With r2SCAN, we obtain for N8Si5Sr2 (Pmn2_1) a static dielectric constant of 12.4. With r2SCAN and r2SCAN+rVV10, we obtain for F2O6S2Zn (P-3) a static dielectric constant of 4.7.